Simulation summary

r2SCAN+rVV10 run on Hg4ZnAs2I4 (I-4, #82) finished: formation energy per atom = -0.32 eV atom⁻¹
r2SCAN meta-GGA run on HgNbHS2 (P-6m2, #187), carriers: electrons, per-atom: 0.05 finished: superconducting critical temperature T_c with 0.05 added electrons per atom in r2SCAN = 16.9 K, superconducting critical temperature T_c at an electron doping of 0.05 per atom (anisotropic theory, r2SCAN) = 25.2 K, EPC constant λ at an n-type doping level of 0.05 electrons/atom (r2SCAN) = 1.30, logarithmic average phonon frequency ω_log at a doping of 0.05 electrons per atom in r2SCAN = 14.5 meV
r2SCAN+rVV10 run on CdAlSbTe (Pmn21, #31) finished: theoretical density = 5.11 g/cc, signed distance to the hull of all other phases (positive above) = 6 meV atom⁻¹, atomization energy per atom = 2.96 eV atom⁻¹
r2SCAN with the gap of HSE06, with independent particles run on Ca6Pd3RhO12 (P-1, #2) finished: extinction coefficient k of the film at 193 nm = 1.14, film refractive index at 193 nm = 2.46
r2SCAN+rVV10 run on (0 0 1)-oriented OsPS surface (P21/c, #14) finished: specific surface energy = 1.77 J/m^2
the Boltzmann equation for a metal (r2SCAN, scaled by Ziman's formula, with PBEsol's spin-orbit correction) run on W2Mo2P3Te2 (R3m, #160), spin-orbit: if heavy finished: ρ_ph(77 K) from Ziman's formula (r2SCAN, with any SOC correction) = 3.90 μΩ cm
r2SCAN meta-GGA run on (0 5 1)-oriented WRe8Ir surface (Amm2, #38) finished: specific surface energy = 3.05 J/m^2
r2SCAN+D4 run on tetragonal scheelite BiVO4 (I41/a) finished: theoretical density = 7.12 g/cc, signed distance to the hull of all other phases (positive above) = -68 meV atom⁻¹ [experimental value: BiVO4 (pucherite, Pbcn): density 6.57 g/cm³ (calculated from X-ray cell)]
r2SCAN meta-GGA run on (10-10)-oriented Sc2Tc3Ru surface (P63/mmc, #194) finished: workfunction = 3.55 eV
r2SCAN meta-GGA run on Al8Ti8Ta5Nb3O48 (P1, #1) finished: volume per atom = 10.3 A^3/atom
r2SCAN meta-GGA run on ScHf3B2BiS (P3m1, #156) finished: volume per atom = 17.8 A^3/atom
r2SCAN+U run on Nb3MoO8 (Cm) finished: theoretical density = 5.01 g/cc, signed distance to the hull of all other phases (positive above) = 109 meV atom⁻¹
HSE06 hybrid DFT run on SiBCP (P3m1, #156) finished: volume per atom = 11.2 A^3/atom
r2SCAN+rVV10 run on (1 1 3)-oriented Mg8GeSb surface (Pmmm, #47) finished: workfunction = 3.79 eV
r2SCANh, of the electrons alone, at long wavelengths run on PrNdW2N6 (P21/m) finished: double refraction = 0.144, refractive index n = 2.498
r2SCAN meta-GGA run on LiThAgAs2 (P3m1, #156) finished: bulk modulus B_0 = 72 GPa